Within r2SCAN, Ca₄CuAl₃ (space group Pmm2, orthorhombic) is found to have a formation enthalpy of -0.20 eV per atom. Within r2SCAN, Ba₅Pt₂ (space group C2/c, monoclinic) is found to have a formation enthalpy of -0.58 eV per atom.